Simulation summary

When RuMnO4 in Cmmm is calculated with DFT-LDA (remark: doubtful), the calculated band gap is 0.00 eV. When MgCdSTe in No. 160 (+1% biaxial strain parallel to (11-20)) is calculated with PBE0@PBE, the calculated band gap is 2.02 eV. When ordered Sn0.75Ge0.25Se2 in No. 10 is calculated with DFT-LDA, the calculated band gap is 0.00 eV. When LiGaF4 in No. 166 is calculated with HSE06@PBE, the calculated band gap is 6.35 eV. We ran DFT (PBEsol) on PbSi3Ge4 in No. 156 (biaxially strained by -4.5% in the (0001) plane, cell otherwise fixed) and found that its calculated band gap is 0.00 eV. We ran DFT (PBEsol) on K3PCl6 in No. 225 and found that its calculated band gap is 2.92 eV. We ran DFT (PBEsol) on rock-salt MgS in No. 225 and found that its calculated band gap is 2.68 eV. When VSiO4 in No. 109 is calculated with HSE06+D3(BJ)-ATM, the calculated band gap is 2.88 eV. In the lab, In0.5Ga1.5O3 (alloy) shows a band gap of 4.55 eV (PLD film). We ran r²SCAN+rVV10 on ordered In0.5Ga1.5O3 in No. 8 (same cell size and shape as InAl3O6) and found that its calculated band gap is 2.93 eV. We ran rSCAN on TaV2NbSi4 in No. 47 (at p = 4 GPa) and found that its calculated band gap is 0.00 eV. Experiment gives K0.5Bi0.5TiO3 (alloy, P4mm) an optical gap of 3.01 eV (ceramic, direct-gap Tauc plot, UV-visible Tauc plot). When KBiTi2O6 in No. 225 is calculated with HSEsol, the calculated band gap is 2.67 eV. When Pb2Pd3Ga in No. 166 is calculated with DFT (PBE), the calculated band gap is 0.00 eV. We ran vdW-DF2 on K5NaS3 in No. 189 and found that its calculated band gap is 1.11 eV. When TiNbC2 in P4/mmm is calculated with PW91, the calculated band gap is 0.00 eV. Experiment gives unstrained SrTiO3 (cubic perovskite, Pm-3m) a band gap of 3.2 eV. We ran HSEsol on cubic SrTiO3 (+2% strain applied along the [110] axis) and found that its calculated band gap is 3.17 eV. When TaVSe5 in No. 6 (biaxially strained by +2% in the (001) plane, cell otherwise fixed) is calculated with HSE03, the calculated band gap is 0.64 eV.